Calculated properties

Q: What does r2SCAN on r2SCAN+rVV10 geometries give for an M-phase (P21/c) ZrO$_{2}$ (-111) film with 5 layers of metal ions and vacuum on both sides (after adsorption of 4 H$_{2}$O per 44 Å² on each of the two surfaces) (remark: the same calculation in r2SCAN+rVV10 missed its lab check)?
A: The surface energy (mean of both faces, relative to the crystal and free H2O at 0 K) is -0.42 J/m² and the energy change from the bare film (per H2O taken up, negative if favorable) is -1.078 eV.